Computed values

## monoclinic ZrO2, Zr vacancy, charge -3, spin 1/2, about C1 symmetry, nucleus: Zr with 7 O at 2.06 to 2.28 Å, 4.08 Å from the atom with the most spin
r²SCAN on HSE06 geometries results
remark: this charge is never the stable one; the isotropic part lacks core polarization; in a test radical the isotropic part was over 25% off the all-electron value
Zr-91 spin-dipolar hyperfine constant A_dip (A∥ = A_iso + 2A_dip): -3.30 MHz